First-principles data

rev-vdW-DF2 run on OH-terminated α-cristobalite SiO₂(101) with 4.9 single Si-OH groups per nm², band of the symmetric C-H stretch of CH3 bonded to In (2 modes per cell) at the reacting site after the step Hf-O-H* + InMe3 → Hf-O-InMe2* + CH4 (earlier: HfCl4 binds at O-H and loses Cl as HCl, then H2O replaces the grafted group's Cl with OH, releasing HCl (three times)), 1.6 nm² cell (remark: not checked against measurements; the product may have lower forms) finished: infrared intensity per cell for polarization perpendicular to the surface = 8.0 km/mol